sillenite Bi12ZnO20: calculated and measured properties

Band gap
- calculated, r²SCAN: 0.00 eV
- calculated, r²SCAN+rVV10: 0.00 eV
- calculated, HSE: 0.00 eV
- experiment: 2.69 eV